DFT results

When LiAgH2F4 (P2/m) is calculated with LAK (remark: doubtful: it includes the strain energy of another functional's geometry), the energy of mixing from AgHF2 and LiHF2 in the R-3m structure is 19.66 meV/atom.